1T-TaS2 (space group P-3m1) by LDA+SOC -> average DOS within approximately ±0.2 eV of the Fermi level 0.540 states/eV per atom, mean magnitude of the group velocity on the Fermi surface 4.942 10⁵ m/s